With TASK on r²SCAN geometries, we obtain for BP (F-43m) with Te on 3.12% of the P sites (1.3×10²¹ cm⁻³) (periodic array of neutral dopants, at the undoped r2SCAN lattice, no spin-orbit coupling) (remark: the same calculation in HSE06 missed its lab check) a calculated change in the band gap (undoped host with as many electrons in jellium) of -0.019 eV, an optical effective mass (undoped host with as many electrons in jellium) of 0.386 m_e and a unscreened plasma energy (undoped host with as many electrons in jellium) of 2.19 eV.

Calculations on an ordered monolayer of the amine C6H7N (R-NH2 → RNH2*, R = phenyl) on clean α-Al2O3(1-102) surface with r²SCAN+rVV10 on rev-vdW-DF2 geometries (remark: not checked against measurements; a small difference, which magnifies errors) yield a reaction energy per added molecule (on going from 2.74 to 4.11 per nm², negative if favourable) of -1.9 eV.

With r²SCAN+rVV10, we obtain for a surface O atom (bonded to 2 Hf, and to Sn of the adsorbate; accepting an H bond from O; 0.6 Å below the adsorbate-free surface's top heavy atom) beside intact adsorbed SnCl4 on monoclinic HfO2(-111) hydroxylated to 2.3 bridged and 2.3 terminal OH groups/nm² (adsorption density 0.76 nm⁻²) (remark: a bond of the surface opens) a shortest bond length O-Hf of 2.17 Å, a longest bond length O-Hf of 2.28 Å, a bond length O-Sn (to the adsorbate) of 1.99 Å and a hydrogen-bond length from H to its acceptor (accepted from O) of 1.72 Å.

With HSE06 on r²SCAN geometries, we obtain for an O atom (bonded to 3 Ga and 1 Zn at 1.85 to 2.25 Å) in Ga-Zn-O in the amorphous phase (Ga:Zn at. ratio 1:1) (no defects, quench #4) (remark: such values missed their lab check; a learned potential made the glass) a quadrupole coupling C_Q of ¹⁷O of 3.85 MHz.

Calculations on an O atom (bonded to 1 In, 1 Ga and 2 Zn; 2.94 Å from the defect) at interstitial H (charge -1; as H on metal; nearest metals In at 1.9 Å, In at 2.2 Å, Ga at 2.8 Å, Zn at 2.9 Å and In at 2.9 Å) in amorphous In-Ga-Zn-O (In:Ga:Zn = 3:1:1) with r2SCAN (remark: such values missed their lab check; a learned potential made the glass; usually not the lowest form at this charge) yield a quadrupole coupling C_Q of ¹⁷O of 1.38 MHz and a field-gradient asymmetry η of 0.84.

Calculations on vanadium disilicide (VSi2) (P6_222) (C40-type, [10-10] tensile loading, transverse and shear stresses relaxed) with r2SCAN yield a stiffness of the softest long-wavelength acoustic wave (at 12.5% tensile strain) of 48.8 GPa.

With optB88-vdW//rev-vdW-DF2, we obtain for the surface reaction Si2H6(ads) → SiH3SiH2(ads) + H(ads) on Co/Si-terminated CoSi(100) initially covered with 8.5 Cl adatoms per nm² (surface cell area 1.17 nm²) (remark: the same calculation in rev-vdW-DF2 missed its lab check on clean surfaces' barriers; the surface itself rearranges; it may split as it lands; the layer rearranges into a higher form than its reference, and a lower one may exist) an activation barrier from the adsorbed reactant of 1.62 eV.

With RPBE//rev-vdW-DF2, we obtain for CH4 on Si-terminated tetragonal WSi2(112) with 4.8 CH3 nm⁻² preadsorbed (surface cell area 1.24 nm²) (remark: the same calculation in rev-vdW-DF2 missed its lab check on clean surfaces) an adsorption energy (negative if bound) of 0.10 eV and a change in adsorption energy from the clean surface (positive if weaker) of 0.03 eV.

Calculations on an ordered monolayer of the carboxylic acid C12H25NO2 (R-COOH → RCOO* + ½ H2, R = 11-aminoundecyl) on bare Cu(100) substrate with optB88-vdW on rev-vdW-DF2 geometries (remark: not checked against measurements; a small difference, which magnifies errors) yield a reaction energy per added molecule (on going from 3.94 to 4.51 per nm², negative if favourable) of -2.3 eV and a reaction energy per added molecule (on going from 4.51 to 5.26 per nm², negative if favourable) of -2.8 eV.

With PBE0-D3(BJ) on r²SCAN+rVV10 geometries, we obtain for the reaction Si-C + HBr → Si-Br + H-C of one molecule with one Si-C bond in silicon oxycarbide (amorphous, 9 at% C, 0 at% H, model formula Si42C10O64) (one typical bond, r(Si–C) = 1.89 Å, CN(attacked Si) = 2 O + 2 C, CN(leaving C) = 4 Si, θ at C = 82°, 112°, 120° relative to the bond) (remark: the glass is a bond-switching model) a calculated gap of the cell at Γ (before the molecule comes) of 6.84 eV, a calculated gap of the cell at Γ (with the molecule beside it, before it reacts) of 6.86 eV, a calculated gap of the cell at Γ (at the transition state) of 5.16 eV and a calculated gap of the cell at Γ (in the product) of 5.90 eV.

Calculations on AlCl3 adsorbed on Al/Sc-terminated Al3Sc(111) precovered with 2.5 Me-amd per nm² (2.03 nm² cell, Me-amd: N,N'-dimethylacetamidinate) with optB88-vdW//rev-vdW-DF2 (remark: the same calculation in rev-vdW-DF2 missed its lab check on clean surfaces; the layer rearranges into a higher form than its reference, and a lower one may exist) yield an adsorption energy (negative if bound) of -1.96 eV.

With r2SCAN, we obtain for an O atom (bonded to 1 In, 1 Ga and 1 Zn; 2.65 Å from the defect) at interstitial H (charge -1; as a hydroxyl; nearest metals Ga at 2.3 Å, In at 2.5 Å, Ga at 2.5 Å, In at 2.6 Å and In at 2.9 Å) in amorphous In-Ga-Zn-O (In:Ga:Zn = 3:2:1) (remark: not checked against measurements; a learned potential made the glass; metals trap two of the electrons, and in HSE06 such forms are almost never as stable as charge +1; includes a lasting rearrangement of the glass; without the cell's charged background, about 0.2 eV higher per unit of positive charge; with the core hole its sign may differ) an initial-state O 1s binding-energy shift (relative to its element's mean in the defect-free film) of -0.07 eV and an initial-state O 1s binding-energy shift (relative to the same atom without the defect) of 0.13 eV.

With HSE06, we obtain for C on Si's site near the interface of nitrided SiO2 on the polar faces of 4H-SiC (0.9 Å into the amorphous SiO2 from interface 2, the C face, (000-1), of 4H-SiC against nitrided SiO2, at a site bonded to 1 C + 3 O) (remark: one site in one model; its depth differs with its charge) a net spin moment (charge state -1) of 1 μB, a length of the C atom's shortest bond, to O (charge state -1) of 1.357 Å, an intrinsic atomic orbital (IAO) charge of the C atom (charge state -1) of 0.52 e and a largest Hirshfeld spin of one atom, on C (charge state -1) of 0.57 μB.

With TASK, we obtain for an O vacancy near an interface of the ZrO2/SiO2/Si(001) stack (0.4 Å into amorphous SiO2 from interface 3 (second SiO2/ZrO2 interface), site bonded to 1 Si and 2 Zr) (remark: one site in one model; not converged with the cell's size; the same calculation in HSE06 missed its lab check) an effective correlation energy U (charge +1) of -1.73 eV.

With r2SCAN, we obtain for a Ga atom (neighbours O at 1.90, 1.94, 1.95, 2.17 and 2.33 Å; H at 1.58 Å; nearest metal Ga at 2.96 Å; 1.58 Å from the defect) at an O vacancy holding one H (charge -1; as H on metal; the missing O was bonded to 4 Ga; nearest metals Ga at 1.4 Å, Ga at 1.8 Å, Ga at 2.3 Å, Ga at 2.5 Å and Ga at 3.3 Å) in In-Ga-O in the amorphous phase (In:Ga at. ratio 1:5) (remark: such values missed their lab check; a learned potential made the glass; it may ionize in a larger cell; metals trap two of the electrons, and in HSE06 such forms are almost never as stable as charge +1) a quadrupole coupling C_Q of ⁷¹Ga of -33.0 MHz and a field-gradient asymmetry η of 0.08.

With HSE06, we obtain for a defect pair of a vacancy on the N sublattice and Ga-site Mn in gallium(III) nitride (GaN) (most favourable atomic arrangement for each defect charge) (remark: not checked against measurements) a transition level above valence band (0/-1) of 3.10 eV, a pressure coefficient of the transition level's height above the valence band (0/-1) of -8 meV/GPa and a pressure coefficient of the transition level's depth below the conduction band (0/-1) of 46 meV/GPa.

With B2GP-PLYP-D3(BJ)//ωB97X-D3(BJ), we obtain for the gas-phase dissociation MoO2H(iPr-amd) → MoO2H + iPr-amd (iPr-amd: N,N'-diisopropylacetamidinato) (remark: not checked against measurements) a bond dissociation energy at 0 K of 4.97 eV.

With HISS, we obtain for a threefold-coordinated Ge with two Si and one Ge neighbours and an unpaired dangling bond, near SiO2 on relaxed Si0.5Ge0.5(001) (0.5 Å into the Si0.5Ge0.5 from interface 2, total charge +1, reaction: Ge-H + H on an anion → bare Ge + H2) (remark: one path at one site in one model; the same calculation in HSE06 missed its lab check) a forward barrier of 0.52 eV, a reverse barrier of 0.19 eV and a reaction energy (final less initial state) of 0.33 eV.

Calculations on Pd migration by the vacancy mechanism in Ru2Al3 (I4/mmm) (on Ru's site, paired with a vacancy of Ru) with PBEsol on r²SCAN geometries (remark: not checked against measurements; an upper bound; activation energies built on it missed their lab check) yield a migration barrier (within the (001) plane) of 3.32 eV, a upper bound on the migration barrier (in all three dimensions) of 6.73 eV and a top of the highest hop in which the guest moves (above the lowest guest-vacancy pair) of 2.61 eV.

Calculations on gaseous ZrF(OH)3 (name: fluorotrihydroxozirconium) with binary-encounter-Bethe (BEB) theory on G0W0 levels//ωB97X-D3(BJ) (remark: not checked against measurements) yield an electron-impact ionization rate coefficient (Maxwellian electrons, kT = 2 eV) of 1.4e-16 m³/s, an electron-impact ionization rate coefficient (Maxwellian electrons, kT = 3 eV) of 1.4e-15 m³/s, an electron-impact ionization rate coefficient (Maxwellian electrons, kT = 5 eV) of 1.1e-14 m³/s and an electron-impact ionization rate coefficient (Maxwellian electrons, kT = 10 eV) of 6.7e-14 m³/s.

With r2SCAN, we obtain for interstitial H in amorphous Sn-Zn oxide (Sn:Zn = 1:1) (charge +1, as a hydroxyl whose O is bonded to Zn at 1.94 Å, Sn at 2.11 Å, with the next O 1.75 Å from H) (remark: a learned potential made the glass; this method's wavenumbers just missed their lab check) a harmonic O-H stretch wavenumber of 3346 cm-1, a O-H bond length of 0.984 Å and a Bader charge of H of 0.62 e.

Calculations on Ag diffusion by exchange with a vacancy in AlSc (Pm-3m) (substituting for Al, as a complex with a vacant Al site) with RPBE on r²SCAN geometries (remark: not checked against measurements; the whole cell distorts, so it may depend on the cell's size; an upper bound; activation energies built on it missed their lab check) yield a migration barrier (in all three dimensions) of 2.39 eV and a top of the highest hop in which the guest moves (above the lowest guest-vacancy pair) of 2.10 eV.

With r²SCAN+rVV10//rev-vdW-DF2, we obtain for the reaction SiH4* → SiH3* + H* on Si-terminated IrSi(011) (axes b < a < c) precovered with 2.5 CH2CHCH2 per nm² (1.57 nm² cell) (remark: not checked against measurements) a reaction energy (each species adsorbed separately) of -2.36 eV.

Calculations on Si migration by the interstitial mechanism in VN (P-6m2) with r2SCAN yield a Bader charge of Si (at the transition state) of 2.10 e, a magnetic moment of Si (at the transition state) of 0 μB, a relaxation volume (at the transition state) of 18.0 Å³, a shortest Si-N distance (at the transition state) of 1.64 Å and a shortest Si-V distance (at the transition state) of 2.04 Å.

With HSE06, we obtain for Ga-site Sc in Al7GaN8 (Cm) (ordered alloy) an only stable charge of 0.00 e.

With DD-PBE0 on HSE06 geometries, we obtain for Al on Sn's site next to Al on Sn's site in rutile SnO2 (P42/mnm) (charge 0, spin 1, about C1 symmetry, nucleus: O with 2 Al at 2.12 to 2.17 Å and 1 Sn at 2.21 Å, with the most spin) an isotropic ¹⁷O hyperfine coupling a of -26.0 MHz, an axial ¹⁷O hyperfine coupling b (A∥ = a + 2b) of -66.6 MHz, a quadrupole coupling eQVzz/h of ¹⁷O of -13.9 MHz and a net spin on the atom (in its Voronoi cell) of 0.918 electrons.

With LAK on r²SCAN geometries, we obtain for the O atom (of those within 4 Å) whose 1s level changes most at an O vacancy (charge +2) in amorphous In-Zn oxide (In:Zn = 1:3) (remark: such values missed their lab check; a learned potential made the glass; some sites include a lasting rearrangement of the glass) a size of the quadrupole coupling C_Q of ¹⁷O (mean over the 8 sites where it's bonded to 4 Zn) of 2.88 MHz.

Calculations on the gas-phase dissociative electron attachment e⁻ + HfH(NMe2)2 → HfH(NMe2) + NMe2⁻ with PBE0-D3(BJ)//ωB97X-D3(BJ) (remark: not checked against measurements; the spin-orbit correction may lower a closed shell slightly too much) yield a thermochemical threshold energy at 0 K of 3.61 eV.

Calculations on a Ga dangling bond (backed by three N) with the Ga replaced by Ge, near the interface of Si3N4 on the polar faces of GaN (0.6 Å into the GaN from its (0001) gallium-face interface with Si3N4 (interface 1)) with HSE06 (remark: one site in one model; a hybrid's energy for a metal is a doubtful reference; not checked against measurements) yield a passivation reaction energy (negative if exothermic) exchanging atoms with Ge and α-Ga (Fermi level at mid-gap of GaN) of 0.98 eV.

Calculations on one impact of a neutral 5 eV O atom on rearranged form of amorphous SiO2 with F (incident along the normal, aimed at a point 0.1 Å from the highest Si atom, on a line that passes 0.89 Å from F 0.8 Å above the top and 0.10 Å from Si 0.4 Å below the top, slab at 0 K) with r2SCAN (remark: not checked against measurements; one trajectory, not a mean; a learned potential made the glass) yield a lasting energy change (of the relaxed slab holding the O and whatever left it, at rest, over the untouched slab and the free projectile) of -0.97 eV.

With HSE06 ΔSCF on r²SCAN geometries, we obtain for a Zn atom (neighbours O at 1.95, 1.96 and 2.03 Å; H at 1.68 Å; nearest metal Zn at 2.98 Å; 1.68 Å from the defect) at an O vacancy holding one H (charge +1; as H on metal; the missing O was bonded to 2 In and 2 Zn; nearest metals Zn at 1.9 Å, In at 2.2 Å, In at 2.4 Å, Zn at 2.7 Å and Zn at 3.6 Å) in amorphous In-Zn oxide (In:Zn = 1:5) (remark: not checked against measurements; a learned potential made the glass; without the cell's charged background, about 0.2 eV higher per unit of positive charge) a core-level Zn 2p binding-energy shift (relative to its element's mean in the defect-free film) of 0.10 eV.

With LC-ωPBE-D3(BJ)/SMD//B3LYP-D4, we obtain for aqueous-phase Si–Si bond scission in the SiH2F-SiH3 cluster model of Si through acid hydrolysis by H3O⁺ (3 additional explicit water molecules, 1 M etchant, direct pathway without an adduct, not the lowest path found) (remark: this method missed its lab check; probably too high, as the hydronium must stay beside the bond) a Gibbs energy barrier at 25 °C (largest rise from the reactants or any minimum reached first) of 166.4 kJ/mol.